First-principles data

## LaLuO8Ta2 (C2, no. 5), -3.6% biaxial strain in the (100) plane, other dimensions held
r²SCAN+rVV10 results
theoretical smallest valence-to-conduction band gap at the same k-point: 4.505 eV

## ordered Ge1.5Si1.5N4 (R-3m, no. 166), +1.5% biaxial strain in the (0001) plane, other dimensions held
DFT (PBE) results
theoretical smallest valence-to-conduction band gap at the same k-point: 2.533 eV

## ordered Sc0.5In0.5N (R-3m, no. 166)
revPBE results
theoretical smallest valence-to-conduction band gap at the same k-point: 2.121 eV

## SiGe (R3m)
HSE06 hybrid DFT results
theoretical smallest valence-to-conduction band gap at the same k-point: 1.554 eV